With rev-vdW-DF2, we obtain for the band of the bend of SiH bonded to Ru and three Si (the lower in wavenumber of 2 such; one mode per cell) at the reacting site after the step Si-H* + RuCp2 → Si-Ru(C5H5)* + CpH on Si(100)-(2×1) with the dangling bond of each dimer atom saturated by H (in-plane cell area of 1.2 nm²) (remark: not checked against measurements; the product may have lower forms) an infrared intensity (per cell, field normal to the surface) of 0.8 km/mol.